Simulation summary

A neutral Sn vacancy defect in SnRh2Ti (I4/mmm, No. 139) (supercell size: 32 atoms) was studied in DFT-HSE06 (remark: doubtful: the average over energy may be far from the value at the Fermi level itself, and can even change the other way), where its density of states within about 0.4 eV of the Fermi energy equals 0.306 states/eV per atom.
Within DFT-r2SCAN, Ni substituting for Cu in Ti4Cu2O (Fd-3m) (1 in 8) is found to have a density of states within about 0.4 eV of the Fermi energy of 0.603 states/eV per atom, a spin polarization P close to the Fermi level of -17.07 %, a net spin magnetic moment per cell of 9.599 μB and a maximum spin magnetic moment on a single atom of 0.452 μB.
Within r²SCAN+rVV10, CoAu2CuSn4 (P2/m) is found to have a density of states within about 0.4 eV of the Fermi energy of 0.444 states/eV per atom.
Mg5Pd4Ni (P4/mmm) was studied in DFT-r2SCAN, where its density of states within about 0.4 eV of the Fermi energy equals 0.335 states/eV per atom.
Within DFT-r2SCAN, Ga8RuCo5Fe2 (I4/mmm, No. 139) is found to have a density of states within about 0.4 eV of the Fermi energy of 0.479 states/eV per atom, a maximum spin magnetic moment on a single atom of 2.693 μB and a formation energy referenced to the P4/mmm phases of FeCo3Ga4 and FeRu3Ga4 of 3.433 meV per atom.
Au incorporated on the Cu sublattice (site 1 of 2) in Cu2PtMn (I-4m2, No. 119) (site fraction 1/16) was studied in DFT-PBEsol, where its density of states within about 0.4 eV of the Fermi energy equals 0.349 states/eV per atom, its net spin magnetic moment per cell equals 0.061 μB and its maximum spin magnetic moment on a single atom equals 3.623 μB.
Within DFT-HSE06, a neutral Si vacancy (5-fold site) in Ca3Au8Si3 (P-1) (28-atom cell) is found to have a density of states within about 0.4 eV of the Fermi energy of 0.282 states/eV per atom.
Ga2V2Nb (P4/mbm, No. 127) was studied in vdW-DF-cx, where its density of states within about 0.4 eV of the Fermi energy equals 0.611 states/eV per atom.
Within rev-vdW-DF2, a neutral Ga vacancy defect in GaPdLaN (P4/nmm, No. 129) (supercell size: 32 atoms) is found to have a density of states within about 0.4 eV of the Fermi energy of 0.320 states/eV per atom.
Cr5MnSi2 (P-4m2) was studied in rSCAN, where its density of states within about 0.4 eV of the Fermi energy equals 0.733 states/eV per atom.
W incorporated on the Hf sublattice (4-fold site) in NbHf3CN2 (I4mm, No. 107) (site fraction 1/15) was studied in DFT-r2SCAN, where its density of states within about 0.4 eV of the Fermi energy equals 0.383 states/eV per atom.
A neutral H interstitial in Ru2NiB2 (P4/mbm) (40-atom cell) was studied in rev-vdW-DF2, where its density of states within about 0.4 eV of the Fermi energy equals 0.638 states/eV per atom.
Within DFT-r2SCAN, In incorporated on the Sb sublattice in cubic Ti3Sb (site fraction 1/8) is found to have a density of states within about 0.4 eV of the Fermi energy of 1.382 states/eV per atom.
A neutral Mg-on-Pd antisite (site 3 of 4) in Ca3MgPd8 (Cm) (36-atom cell) was studied in DFT-r2SCAN, where its density of states within about 0.4 eV of the Fermi energy equals 0.447 states/eV per atom.
Within r²SCAN+SOC, Mg substituting for W in WAl5 (P6322) (1 in 8) is found to have a density of states within about 0.4 eV of the Fermi energy of 0.255 states/eV per atom.
Within GAM, a neutral Sn vacancy defect in Sn3Cd5Se8 (R-3m, No. 166) (supercell size: 32 atoms) is found to have a density of states within about 0.4 eV of the Fermi energy of 0.220 states/eV per atom.